First-principles data

PBEsol+D3(BJ) run on AgNO3 (R-3c) finished: E − E(R3c) = 0.160 meV per atom